Simulation summary

r2SCAN (our DFT code, on a learned potential's structure, mesh ang: 28, transmission mesh ang: 180) gives the Ru(20-21) GB with O_i at site 1 a grain boundary specific resistivity of 0.794 fΩ m². LDA (SIESTA, on a learned potential's structure, single-ζ) gives the Ru(10-14) GB with C_i at site 1 a grain boundary specific resistivity of 0.637 fΩ m². r2SCAN (our DFT code, cutoff ev: 600, lead ang: 28) predicts that a Σ = 19 (331) cobalt grain boundary with a substitutional fluorine solute on the expanded site has a grain boundary specific resistivity of 1.544 fΩ m². LDA (CP2K, on a learned potential's structure, grid ry: 600, mesh ang: 28, transmission mesh ang: 130) predicts that a Σ13(510) grain boundary in Cu has a grain boundary specific resistivity of 0.112 fΩ m². LDA (SIESTA, on a learned potential's structure, single-ζ) predicts that a Σ = 7 (123) CSL boundary in molybdenum with both its loose-site atom and its tight-site atom missing has a grain boundary specific resistivity of 0.737 fΩ m². r2SCAN (CP2K, on a learned potential's structure, mesh ang: 28, transmission mesh ang: 130) predicts that a (11-23) grain boundary in Ru with S in hole 1 and S in hole 2 and its roomy atom taken out and C for its tight atom has a grain boundary specific resistivity of 0.994 fΩ m². r2SCAN (our DFT code, on a learned potential's structure) predicts that the (10-13) grain boundary of Ru interstitially co-doped with S at site 1 and O at site 3 has a grain boundary specific resistivity of 0.696 fΩ m². LDA (CP2K, on a learned potential's structure, grid ry: 600, mesh ang: 28, transmission mesh ang: 130) predicts that the Σ11(332) tungsten grain boundary co-doped with boron and oxygen at interstitial positions 2 and 3 respectively and with phosphorus substituting on its largest-volume host site has a grain boundary specific resistivity of 1.561 fΩ m². r2SCAN (our DFT code, on a learned potential's structure) predicts that the Rh Σ5(310) GB with Cl substituting for Rh at the expanded site has a grain boundary specific resistivity of 0.761 fΩ m². r2SCAN (CP2K, on a learned potential's structure, mesh ang: 28, transmission mesh ang: 130) gives a Σ7 twist (0001) grain boundary in Ru a grain boundary specific resistivity of 0.541 fΩ m². LDA (CP2K, on a learned potential's structure) predicts that a Cu Σ13(510) GB with S substituted for Cu at the open site has a grain boundary specific resistivity of 0.529 fΩ m². r2SCAN (CP2K, on a learned potential's structure, mesh ang: 28, transmission mesh ang: 130) gives a Σ13(320) grain boundary in rhodium with nitrogen replacing the host atom at the compressed site a grain boundary specific resistivity of 0.66 fΩ m². LDA (SIESTA, on a learned potential's structure, single-ζ) predicts that a Σ9(221) copper bicrystal with oxygen occupying grain-boundary interstice 1 has a grain boundary specific resistivity of 0.83 fΩ m². r2SCAN (our DFT code, on a learned potential's structure, cutoff ev: 500, mesh ang: 28, transmission mesh ang: 130) predicts that a Σ11(332) grain boundary in Cu with S in hole 1 and C in hole 3 and its roomy atom taken out and S for its tight atom has a grain boundary specific resistivity of 1.100 fΩ m². r2SCAN (CP2K, on a learned potential's structure, mesh ang: 28, transmission mesh ang: 130) gives a (10-11) grain boundary in Ru with S for its tight atom a grain boundary specific resistivity of 0.768 fΩ m². r2SCAN (our DFT code, mesh ang: 32, transmission mesh ang: 130) predicts that Co Σ3(112) GB + N (interstitial, site 1) has a grain boundary specific resistivity of 0.962 fΩ m².